DFT results

formula & symmetry & method & volume [Å^3/atom] \\
\hline
ThZr2O6 & P-31m & r2SCAN meta-GGA & 14.3 \\
SrRu$_2$P$_2$ & I4/mmm, no. 139 & r2SCAN meta-GGA & 18.4 \\